{"compound": "ScZr4TiSi4", "space_group": "P4/m, No. 83", "method": "PET-OMat-S (machine-learned potential)", "elastic stiffness coefficient c44 [GPa]": 103.3, "VRH Poisson's ratio": 0.240, "vL (polycrystal) [km/s]": 6.595, "transverse elastic wave velocity in the polycrystal [km/s]": 3.855, "θD from the mean sound velocity [K]": 483.1}